Computed values

1. amorphous In-Zn mixed oxide with a molar In-to-Zn ratio of 1:5, O atom (bonded to 1 In and 3 Zn; 2.84 Å from the defect) at interstitial H (charge -1; as a hydroxyl; nearest metals Zn at 2.3 Å, Zn at 2.3 Å, Zn at 2.6 Å, In at 2.6 Å and In at 2.6 Å): HSE06 on r2SCAN geometries (remark: such values missed their lab check; a learned potential made the glass; metals trap two of the electrons, and in HSE06 such forms are almost never as stable as charge +1) ¹⁷O quadrupole coupling constant (C_Q) -2.96 MHz
2. adlayer of EtCp on Al-terminated Ni2Al3(10-11), surface cell area 1.93 nm²: RPBE//rev-vdW-DF2 (remark: not checked against measurements) mean formation energy per adsorbate at 4.1 per nm², against CH4(g) and H2(g) 8.28 eV
3. amorphous Ga-Zn mixed oxide with a molar Ga-to-Zn ratio of 5:1, O atom (bonded to 2 Ga and 1 Zn; 3.58 Å from the defect) at interstitial H (charge +1; as a hydroxyl; nearest metals Ga at 2.4 Å, Ga at 2.4 Å, Ga at 2.8 Å, Zn at 2.9 Å and Ga at 3.0 Å): HSE06 on r2SCAN geometries (remark: such values missed their lab check; a learned potential made the glass) ¹⁷O quadrupole coupling constant (C_Q) 4.28 MHz
4. the gas-phase ligand exchange RuOF4 + Zn(C2H5)2 → RuO(C2H5)F3 + Zn(C2H5)F: ωB97M-V//ωB97X-D3(BJ) (ωB97X-V for some structures) Eckart tunneling correction factor for the highest transition state at 100 °C 1, Eckart tunneling correction factor for the highest transition state at 200 °C 1, Eckart tunneling correction factor for the highest transition state at 300 °C 1, Eckart tunneling correction factor for the highest transition state at 400 °C 1
5. (0001)-oriented β-Si3N4 with 6.0 NH2 and 6.0 NH surface species per nm², band of the antisymmetric C-H stretch of CH3 bonded to C (2 modes per cell) at the reacting site after the step N-Hf(NH2)(NEtMe)2* + NH3 → N-Hf(NH2)2(NEtMe)* + HNEtMe (earlier: Hf(NEtMe)4 binds at N-H and loses NEtMe as HNEtMe, then NH3 replaces the grafted group's NEtMe with NH2, releasing HNEtMe), cell area 1.5 nm²: GGA-PBEsol (remark: not checked against measurements; the product may have lower forms) IR intensity per cell with the field normal to the surface 6.7 km/mol
6. the transition state of the gas-phase ligand exchange MoH(O)2Br + SiH4 → MoH2(O)2 + SiH3Br, singlet path: ωB97X-D3(BJ) unsigned imaginary frequency νi 235 cm⁻¹, d(Mo–Si) of the additional bond between the reactants 3.03 Å, order of the additional molybdenum-silicon bond between the two reacting species from Mayer analysis 0.26, sum of Hirshfeld charges on the atoms of the first reactant -0.03 e
7. Al(CH3)* + H* → Al* + CH4* on the Pt(111) surface: optB88-vdW//rev-vdW-DF2 (remark: this method puts whole depositions too far uphill) energy change of the surface reaction, each species adsorbed on its own 0.61 eV
8. pristine GaAs(110), intact adsorbed O3, adsorption density 0.74 nm⁻²: r2SCAN on r2SCAN+rVV10 geometries (remark: at best metastable, as a reacted form is lower; a bond of the surface opens) vacuum level (VL) shift due to the adsorbate, referenced to the adsorbate-free surface 0.17 eV
9. CHCHCCHCHCC adsorbed on the (100) facet of NiAl with Al as the terminating layer: rev-vdW-DF2 (remark: this method missed its lab check) energy of formation from CH4(g) and H2(g) 7.08 eV
10. ordered Ga0.25Al0.75P [P-43m], interstitial chromium, ordered alloy, chemical potentials referenced to the elemental phases: r2SCAN with HSE06 band edges (remark: a lower state may be missing; not checked against measurements) defect formation energy E^f for a mid-gap Fermi level 1.48 eV, equilibrium charge state for a mid-gap Fermi level 1 e
11. monoclinic zirconia [P21/c], selenium dopant on an oxygen site, at the O site with 4 Zr neighbors (average distance 2.21 Å), spin moment 0 μB in the +4 charge state and 1 μB in the +3 charge state, with the +3 charge state in a metastable structure: HISS (remark: it has rearranged away from the named sites; one charge is never the lowest (negative U); this method missed its lab check) (3+/4+) thermodynamic transition level above the valence band edge 3.42 eV, (3+/4+) thermodynamic transition level below the conduction band edge 2.71 eV
12. amorphous Ga-Zn mixed oxide with a molar Ga-to-Zn ratio of 1:5, Zn atom (bonded to 4 O; 3.10 Å from the defect) at an O vacancy (charge 0; the missing O was bonded to 2 Ga and 1 Zn; nearest metals Ga at 1.3 Å, Ga at 1.5 Å, Zn at 2.6 Å, Zn at 3.1 Å and Zn at 3.1 Å): r²SCAN (remark: not checked against measurements; a learned potential made the glass; with the core hole its sign may differ) initial-state Zn 1s core-level shift (CLS) from the mean Zn binding energy in the defect-free film -0.51 eV, initial-state Zn 1s core-level binding energy shift relative to the same atom in the defect-free structure -0.11 eV
13. O3 adsorbed on bare Ni(100), coverage 1.04 per nm², intact: r2SCAN+rVV10 (remark: at best metastable, as a reacted form is lower in r2SCAN+rVV10) adsorption-induced deformation energy of the surface 0.18 eV, adsorbate preparation energy 1.41 eV, interaction energy of the deformed adsorbate and surface -6.27 eV, non-local dispersion part of the adsorption energy -0.24 eV, ZPE change on adsorption 0.03 eV, highest harmonic wavenumber of the adsorbate 781 cm⁻¹
14. aluminum [Fm-3m], S_Al at the (111) CTB, with respect to the same site in the bulk: RPBE on rescaled r2SCAN geometries (VASP) (remark: not checked against measurements; a lower structure may be missing) segregation energy in a hexagonally stacked layer 0.0 Å from the fault centre -0.197 eV, E_seg (cubic stacking, 2.3 Å from the fault midplane) -0.048 eV
15. hexagonal La2O3 [P-3m1], Cr on La's site, charge +3, atom: O with 1 Cr at 1.65 Å and 3 La at 2.76 to 3.23 Å, 1.6 Å from the defect: r2SCAN ΔSCF (remark: such values missed their lab check; less sure, as charge may have moved towards the hole) ΔEB(O 1s) relative to the same site in the perfect lattice 2.53 eV, O 1s binding energy minus its site-averaged value in the defect-free lattice 2.66 eV, core-hole screening component of the oxygen 1s XPS chemical shift vs. the same crystallographic site in the defect-free crystal -0.63 eV
16. aqueous cleavage of the Si-O bond of SiF3-OSO2OH (a cluster model of SiO2 in sulfuric acid) by HF, 3 additional explicit water molecules, 1 M etchant, associative mechanism: ωB97M-V/SMD//B3LYP-D4 (remark: this method missed its lab check) Gibbs free energy of the intermediate (adduct) relative to the separated reactants at 25 °C -65.6 kJ mol⁻¹, ΔG of the product complex vs. separated reactants (25 °C) -63.3 kJ mol⁻¹
17. nitrided SiO2/4H-SiC (polar faces), O atom (bonded to 2 Si at 1.60 to 1.69 Å with an angle of 115°; 2.3 Å from the defect's centre; 2.8 Å into the amorphous SiO2 from the interface at the Si face (0001) of 4H-SiC) at interstitial H (charge -1; 3.1 Å into the amorphous SiO2 from the interface at the Si face (0001) of 4H-SiC) in a stack: r2SCAN ΔSCF on HSE06 geometries (remark: atoms' shifts narrowly missed their lab check; one small model of the interface) O 1s core-level shift relative to the same atom in the defect-free structure -1.91 eV
18. ordered Hf0.5Zr0.5O2 [Pc], chromium dopant on a hafnium site, polar orthorhombic phase, Hf and Zr in alternate (001) planes, charge +1, spin 1/2, about C1 symmetry, nucleus: O with 1 Cr at 1.83 Å, 1 Hf at 2.09 Å and 1 Zr at 2.24 Å, 1.83 Å from the atom with the most spin: r2SCAN on HSE06 geometries (remark: may be spin-contaminated; in a test radical the isotropic part was over 25% off the all-electron value) ¹⁷O isotropic hyperfine coupling constant 2.12 MHz, ¹⁷O anisotropic HFCC A_aniso (A∥ = A_iso + 2A_aniso) -5.28 MHz
19. gallium nitride, native nitrogen interstitial paired with a scandium dopant on a gallium site, charge -1, C1 symmetry, local vibrational mode: the 4th highest of 5, in a phonon gap: r²SCAN (remark: its lab check passed, but had no case like this; the structure may be metastable in r2SCAN) ω_harm 414 cm⁻¹, harmonic frequency ω with nitrogen-15 substituted for the defect's nitrogen-14 atom 409 cm⁻¹
20. α-cristobalite SiO2(101) with 4.9 single silanols per nm², etch step (*CH2)2(*O)SiF + HF(g) + NH3(g) → (*CH2)2SiF2 + *OH + NH3(g) (HF breaking the Si-O back bond, with NH3 as the proton's relay; CH2 in place of two of the site's O neighbours), 1.63 nm² cell: HSE06-D3(BJ)//r2SCAN+rVV10 (remark: not checked against measurements; a better way to the gas may need less) desorption energy of the gas-phase product 0.48 eV
21. homogeneous gas-phase protolytic reaction between Mo(OH)2Cl2 and H2O producing Mo(OH)3Cl and HCl: ωB97M-V//ωB97X-D3(BJ) Eckart tunneling correction factor for the highest transition state at 100 °C 1, Eckart tunneling correction factor for the highest transition state at 200 °C 1, Eckart tunneling correction factor for the highest transition state at 300 °C 1, Eckart tunneling correction factor for the highest transition state at 400 °C 1
22. ALD surface step IrCl3* + Si* → IrCl2* + SiCl* on Ir(111) with 7.8 nm⁻² of preadsorbed Si, surface cell area 1.03 nm²: harmonic transition-state theory on optB88-vdW//rev-vdW-DF2 (remark: the same calculation in rev-vdW-DF2 missed its lab check on clean surfaces' barriers; the surface itself rearranges; a pose with a barely broken bond is lower; an adsorbed state may be short-lived; it may split as it lands; only an estimate, as no saddle converged; may be too fast, as any rise to the separated fragments isn't counted) base-10 logarithm of the per-site forward rate constant in s⁻¹ at 200 °C and unit coverages 13.0, base-10 logarithm of the per-site forward rate constant in s⁻¹ at 300 °C and unit coverages 13.1, base-10 logarithm of the per-site forward rate constant in s⁻¹ at 400 °C and unit coverages 13.1
23. the third transition state in the aqueous cleavage of the Ta-O bond of TaO(OH)2-OTaO(OH)2 (a cluster model of Ta2O5) by H3PO4, 1 further explicit water, etchant at 1 mol/L, a path on which the metal first binds the new group; at this point: Ta-O breaks: B3LYP-D4/C-PCM Ta–O(leaving group) distance 3.177 Å, imag. freq. (abs. value) 77 cm⁻¹
24. ZrSi2 [Cmcm], interstitial O, under 1 bar each of H2O and H2, if no compound forms: r²SCAN (remark: not checked against measurements) log₁₀ solubility of O (O/host atomic ratio) at 100 °C -13.7, log₁₀ solubility of O (O/host atomic ratio) at 400 °C -8.6, log₁₀ solubility of O (O/host atomic ratio) at 800 °C -6.1